Computed values

DFT-HSE06 gives Cu2S in P21 a calculated VBM–CBM gap of 0.69 eV. Experiment gives Cu2S (chalcocite, P21/c) a band gap of 1.2 eV (direct).
r2SCAN+rVV10 gives Fr2Hg3I8 in Cm a calculated VBM–CBM gap of 2.01 eV.
DFT-HSE06 gives Ni3Au2Sn2 in R-3m a calculated VBM–CBM gap of 0.00 eV.
DFT-r2SCAN predicts that RuFeVSi in F-43m has a calculated VBM–CBM gap of 0.00 eV.